Simulation summary

Q: What does r²SCAN+rVV10 give for GaMe3 adsorbed on AlN(10-10), with one NH2 on each top Al and one H on each top N (molecularly adsorbed at 1.08 per nm²)?
A: The shortest interfacial Ga-N bond, adsorbate Ga to substrate N is 2.14 Å and the maximum adsorption-induced Ga–C bond length change is 0.037 Å.